An O atom (bonded to 1 In, 1 Ga and 2 Zn at 1.84 to 2.24 Å) in amorphous phase of InGaZnO4 (3 K/ps quench) (defect-free, melt-quenched sample 3) was studied in r2SCAN with semicore states (remark: such values missed their lab check; a learned potential made the glass), where its ¹⁷O quadrupolar coupling constant C_Q equals -2.84 MHz.